First-principles data

Au2Cu [I4/mcm] was studied in SCAN (remark: doubtful), where its density of states within about 0.2 eV of the Fermi energy equals 0.312 states/eV per atom.
Within HSE06, Nb2MoRu9 [P-3m1] is found to have a density of states within about 0.4 eV of the Fermi energy of 0.826 states/eV per atom.
Within HSE06, ZrAuGa [#216] (uniaxial strain ε = -0.75% along [001]) is found to have a theoretical smallest direct gap of 0.993 eV.
Within PBEsol, Ti3NbZn2 [P4/mmm] is found to have a C33 of 147.1 GPa, a C44 of 66.92 GPa, an unscreened plasma energy averaged over polarisation directions of 4.224 eV, an intraband plasma frequency ω_p (E ∥ ab) of 4.779 eV, a c-axis Drude plasma frequency of 2.802 eV and a direction-averaged ρλ of 9.495 10⁻¹⁶ Ω m².
MgGe4O9 [C2] was studied in HISS (remark: without LO-TO splitting), where its highest-frequency Γ mode without LO–TO splitting equals 966 cm^-1.
Within SevenNet-0 (machine-learned potential), NaAgTe [#194] is found to have a bulk modulus of 29 GPa.
Within r2SCAN, WPt3In2 [#123] is found to have a theoretical energy band gap of 0.0 eV.
Within PBEsol, SrPd2P4 [I4/mmm] is found to have a ΔH_f of -0.7 eV atom⁻¹.
Within HISS, AgGaCl3Br [#1] (uniaxial strain ε = -1% along [100]) (remark: without LO-TO splitting) is found to have a highest-frequency Γ mode without LO–TO splitting of 374 cm^-1.
Within PBEsol, HfZrGe2 [#166] (remark: without LO-TO splitting) is found to have a highest-frequency Γ mode without LO–TO splitting of 246 cm^-1.
ZrTeS4 [#10] was studied in LDA (remark: doubtful: it includes the strain energy of another functional's geometry), where its ΔH_f equals -0.8 eV atom⁻¹.
Within PET-MAD-S 1.6 (machine-learned potential), ScCu3Ga2O6 [P-3m1] is found to have a lowest zone-center optical phonon frequency (negative if imaginary) of 41.82 cm^-1, a mean phonon thermal conductivity κ_ph at a temperature of 300 K of 14.44 W/(m·K), a lattice thermal conductivity perpendicular to the c axis at 300 K of 10.73 W/(m·K), a lattice contribution to the c-axis thermal conductivity at 300 K of 21.87 W/(m·K) and a Tr(κ_L)/3 at 300 K with zero isotopic mass variance of 14.63 W/(m·K).
SrPdH6 [R-3m] was studied in revTPSS, where its volume per atom equals 10 Å^3/atom.
Within HSE06, Ta2Co [I4/mcm] (-2% biaxial strain in the (110) plane) (remark: without LO-TO splitting) is found to have a highest-frequency Γ mode without LO–TO splitting of 354 cm^-1.
Within r2SCAN, Sr3PbTe4 [#123] is found to have a hole effective mass (harmonic mean over directions) of 0.239 mₑ.
Pb4SeS3 [Pm-3m] was studied in PBEsol, where its transverse acoustic velocity v_T in polycrystalline form equals 1.997 km/s and its θ_D^el equals 222.0 K.